Q: What does ωB97M-V/SMD//B3LYP-D4 give for the second transition state in the aqueous cleavage of the Si-C bond of SiF3-CH3 (a cluster model of a low-k organosilicate) by F⁻ (6 further explicit waters, etchant at 1 mol/L, associative path; at this point: Si-O forms) (remark: the vibrations don't confirm a saddle)?
A: The Si(central)–C(leaving) Wiberg index is 0.77, the q_IAO(central Si) is 1.93 e, the leaving C atom charge (IAO) is -0.95 e and the Wiberg index of the developing Si···O bond is 0.08.

Q: What does ωB97M-V/SMD//B3LYP-D4 give for the second transition state in the aqueous cleavage of the Si-C bond of Si(OSiH3)(OH)2-CH3 (a cluster model of a low-k organosilicate) by water (helped by NH3) (3 further explicit waters, etchant at 1 mol/L, associative path; at this point: Si-C breaks and H transfer)?
A: The Si(central)–C(leaving) Wiberg index is 0.21, the q_IAO(central Si) is 1.86 e and the leaving C atom charge (IAO) is -1.03 e.

Q: What does ωB97M-V/SMD//B3LYP-D4 give for the aqueous intermediate for Si-C bond scission in the low-k SiCOH cluster model Si(OH)F2-CH3 by NH2O⁻ (3 further explicit waters, etchant at 1 mol/L, associative path; at this point: adduct)?
A: The Si(central)–C(leaving) Wiberg index is 0.70, the q_IAO(central Si) is 1.79 e and the leaving C atom charge (IAO) is -0.91 e.

Task: estimate the ωB97M-V/SMD//B3LYP-D4 result for the first transition state in the aqueous oxidation of the Si-C bond of Si(OH)F2-CH2SiH3 (a cluster model of SiC or SiCO) by H2O2 (3 further explicit waters, etchant at 1 mol/L, multistep oxidation; at this point: Si-O forms and H transfer).
Answer: Si(central)–C(leaving) Wiberg index 0.76, q_IAO(central Si) 1.87 e, leaving C atom charge (IAO) -1.13 e and Wiberg index of the developing Si···O bond 0.40

Task: estimate the ωB97M-V/SMD//B3LYP-D4 result for the first transition state in the aqueous oxidation of the Si-C bond of SiF3-CH2SiH3 (a cluster model of SiC or SiCO) by peracetic acid (3 further explicit waters, etchant at 1 mol/L, multistep oxidation; at this point: 2 Si-O bonds form and H transfer).
Answer: Si(central)–C(leaving) Wiberg index 0.77, q_IAO(central Si) 1.89 e and leaving C atom charge (IAO) -1.11 e

Q: What does ωB97M-V/SMD//B3LYP-D4 give for TS2 for HF2⁻-mediated Si–C bond cleavage of Si(OH)3–CH3 in water, a cluster model of a low-k organosilicate (2 further explicit waters, etchant at 1 mol/L, associative path; at this point: Si-C breaks and H transfer)?
A: The Si(central)–C(leaving) Wiberg index is 0.36, the q_IAO(central Si) is 1.88 e and the leaving C atom charge (IAO) is -0.95 e.

Task: estimate the ωB97M-V/SMD//B3LYP-D4 result for the intermediate in the aqueous cleavage of the Si-C bond of SiF3-C6H5 (a cluster model of a low-k film, as made or after a plasma) by HF (3 further explicit waters, etchant at 1 mol/L, associative path; at this point: adduct).
Answer: Si(central)–C(leaving) Wiberg index 0.73, q_IAO(central Si) 1.95 e and leaving C atom charge (IAO) -0.45 e